First-principles data

At the HSE06 level, orthorhombic Ga$_2$HgZn$_3$V$_2$ (Fmmm, orthorhombic) shows a density of states within about 0.4 eV of the Fermi level of 0.248 states/eV per atom, a shear modulus (Hill average) of 68.30 GPa, a Young's modulus (Hill average) of 173.2 GPa, a highest zone-centre vibration of the computed cell of 284.0 cm⁻¹, an energy of mixing from VZn2Ga and VHg2Ga in the P4/mmm structure of 23.32 meV/atom and a Poisson's ratio (Hill average) of 0.268.
At the vdW-DF3-opt2 level, the (100) surface plane of orthorhombic BaRbBr$_3$ (Pmmn, orthorhombic) (12.2 Å thick layer) shows an ionization energy of 5.65 eV.